Computed values

Compound & Space group & System & Functional & Integrated spin magnetization in the atom's Voronoi volume [electrons] \\
\hline
monoclinic hafnium(IV) oxide & P21/c, #14 & substitutional vanadium impurity at the Hf site, charge -1, spin 1, about C1 symmetry, nucleus: Hf with 7 O at 2.07 to 2.26 Å, 3.39 Å from the atom with the most spin, mean of 2 alike & DD-PBE0 on HSE06 geometries & 0.002 \\